Simulation summary

1. α-cristobalite SiO2(101) with 4.9 single silanols per nm², band of the wag of CH2 bonded to two C (mixed with the twist of CH2 bonded to two C; C-C stretch of CH2 bonded to two C; the lower in wavenumber of 2 such; one mode per cell) at the reacting site after the step Ru(chd)(CO)3 → Ru(chd)(CO)2* + CO (chd = 1,3-cyclohexadiene), 1.6 nm² cell: r2SCAN+rVV10 (remark: not checked against measurements; the product may have lower forms) IR intensity per cell with the field normal to the surface 2.1 km/mol